Simulation summary

Compound  Space group  Method  Average nearest-neighbor distance at the 4-coordinate Hf site [Å]
GeHf2N4  P21/m  DFT (PBEsol)  2.053
HfN<sub>8</sub>Si<sub>5</sub>  Pm, no. 6  r2SCAN meta-GGA  1.970
HfSi5C6  Pm  DFT (PBE)  2.108
Ge<sub>2</sub>HfSi  Pm, no. 6  DFT (PBE)  2.774
Ge<sub>3</sub>Hf<sub>3</sub>N<sub>8</sub>  Pm, no. 6  DFT (PBEsol)  2.036